DFT results

According to WC, CdZr2Mo (#123) (remark: doubtful) has an avg. Fermi velocity v_F of 3.520 10⁵ m/s. According to GW (G0W0 from PBE), B2 IrAl (Pm-3m) (remark: doubtful) has an avg. Fermi velocity v_F of 4.154 10⁵ m/s. According to r2SCAN, PtVGeSi (#99) (remark: doubtful) has an avg. Fermi velocity v_F of 3.340 10⁵ m/s. At the vdW-DF-C09 level, anti-CdI2-type Ta2C ((11-20)-plane biaxial strain: +3%) (remark: doubtful) shows an avg. Fermi velocity v_F of 3.814 10⁵ m/s. According to HSE06, Mo2GaC (P-6m2) has an avg. Fermi velocity v_F of 5.257 10⁵ m/s. According to PBEsol, hcp Rh (remark: doubtful) has an avg. Fermi velocity v_F of 3.834 10⁵ m/s. At the PBEsol level, Cu2SnSb (P-6m2) (remark: doubtful) shows an avg. Fermi velocity v_F of 8.506 10⁵ m/s. At the HSE06 level, ω-Ti (uniaxially strained by +0.5% along [0001]) shows an avg. Fermi velocity v_F of 2.307 10⁵ m/s, an E(ε) − E(0) of 0.432 meV per atom and a uniaxial stress (tension positive) of 1.497 GPa. At the PBEsol level, Cu3Au-type TiPt3 (uniaxially strained by -0.5% along [001]) shows an avg. Fermi velocity v_F of 2.457 10⁵ m/s, an E(ε) − E(0) of 0.251 meV per atom and a uniaxial stress (tension positive) of -1.166 GPa. At the sX-LDA level, CaIn2Bi (#123) (remark: doubtful) shows an avg. Fermi velocity v_F of 7.762 10⁵ m/s. At the r2SCAN level, BaSrIrMg (R3m) (-1.2% biaxial strain in the (0001) plane) (remark: doubtful) shows an avg. Fermi velocity v_F of 3.352 10⁵ m/s. According to rVV10, B2 ScSb (remark: doubtful) has an avg. Fermi velocity v_F of 2.839 10⁵ m/s.